With LDA, we obtain for Al2GaB3P6 [No. 8] (remark: doubtful: it includes the strain energy of another functional's geometry) an energy of mixing from GaBP2 and AlBP2 in the R3m structure of 0.904 meV/atom.